DFT results

According to HSE06-D3(BJ)//r²SCAN+rVV10, the reaction BH3(g) → BH2* + H* (dissociative adsorption) at the two atoms of one dimer (bare Si and bare Si) on clean silicon (001) 2×1 surface with one arsenic atom just beneath the site (surface cell area 2.36 nm²) (remark: r2SCAN+rVV10 missed its lab check on barriers; its electronic state is in doubt) has an activation energy from the adsorbed state of 0.21 eV, a ΔETS with reactants at infinite separation as reference of -1.83 eV and a reverse activation energy of 0.01 eV.

According to HISS + one-dimensional multiphonon theory with HSE06 coupling, Pd on Hf's site in monoclinic HfO2 in P21/c (net spin 1 μB at charge -1 and 0 μB at charge -2, in a metastable form at charge -2) (remark: a lower electronic state was found; such values missed their lab check badly, and real capture can be far faster) has a direct multiphonon electron capture cross-section at 300 K, charge state -1 of 3.4e-23 cm².